GaAlP2 (P-4m2, tetragonal) by r2SCAN -> field gradient Vzz (Ga) 0.016 ×10²¹ V/m², field gradient's asymmetry (Ga) 0.00, quadrupole coupling size (Ga) 0.066 MHz, highest NQR line (Ga) 0.033 MHz, field gradient Vzz (Al) 0.00 ×10²¹ V/m², field gradient Vzz (P) -2.26 ×10²¹ V/m²
CrAu6Al2 (Fmmm) by r2SCAN -> mean Bader charge (Cr) 1.03 e, mean Bader charge (Au) -0.82 e, mean Bader charge (Al) 1.94 e
AuGaSn2 (R3m) by r2SCAN -> mean Bader charge (Au) -0.84 e, mean Bader charge (Ga) 0.03 e, mean Bader charge (Sn) 0.40 e
Sc8Ge3Te4S (R-3m, rhombohedral) by r2SCAN -> permittivity at 633 nm (ε1) 4.8, permittivity at 633 nm (ε2) 14
Mg3In (I4/mmm, tetragonal) by r2SCAN -> interband ε2 (3 eV) 4.7, interband ε2 (5 eV) 0.96
Ca2BiO4 (Fd-3m) by r2SCAN -> sizes of spin moments (with spin-orbit coupling, O) 0.18 μB
RbLiUCl6 (P-31c, trigonal) by r²SCAN+U -> volume 32 Å³ per atom
CoNi6Al (P4/mmm, tetragonal) by r2SCAN -> volume 11 Å³ per atom
SrNi4O8 (R-3m, rhombohedral) by r²SCAN+U -> electron density of states mass 6.8 m_e, effective density of conduction states at 300 K 4.5e+20 per cm³, distance to the next conduction band of its spin 0.00 eV, hole mass 3.6 m_e, hole density of states mass 6.1 m_e, effective density of valence states at 300 K 3.8e+20 per cm³
PdAu2Zn6 (Immm, orthorhombic) by r2SCAN -> field gradient Vzz (Pd) -3.40 ×10²¹ V/m², field gradient's asymmetry (Pd) 0.35, quadrupole coupling size (Pd) 54.3 MHz, highest NQR line (Pd) 15.9 MHz
CuNi2Te3 (P2_1/m, monoclinic) by r²SCAN+rVV10 -> interband ε2 (3 eV) 6.1, interband ε2 (5 eV) 7.7
C6H13InO3 (P1, triclinic) by r²SCAN+rVV10 -> electrons per atom (filled shells, In 5s) 0.9, band centre from the valence band top (filled shells, In 5s) -3.99 eV, electrons per atom (filled shells, In 5p) 1.0, band centre from the valence band top (filled shells, In 5p) -3.16 eV, electrons per atom (filled shells, H 1s) 0.7, band centre from the valence band top (filled shells, H 1s) -5.42 eV
Ta3Fe8In (P3m1) by r2SCAN -> states at Fermi level with spin-orbit coupling 0.65 per eV per atom
YSc2MgPt4 (R-3m, rhombohedral) by r2SCAN -> colour CIELAB (L*) 80, colour CIELAB (a*) 0.00, colour CIELAB (b*) 13, colour CIELAB (C*) 13
Eu2BiVO6 (Cmc2_1, orthorhombic), Mössbauer hyperfine parameters of 151Eu by r2SCAN -> isomer shift against EuF3 (Eu) -9.5 mm/s, quadrupole coupling (Eu) 12.85 mm/s, field gradient Vzz (Eu) 10.2 ×10²¹ V/m², field gradient's asymmetry (Eu) 1
Sr2AgZn6Al (C2/m, monoclinic) by r2SCAN -> mean Bader basin volume (Sr) 21.2 Å³, mean Bader basin volume (Ag) 26.6 Å³, mean Bader basin volume (Zn) 21.3 Å³, mean Bader basin volume (Al) 19.8 Å³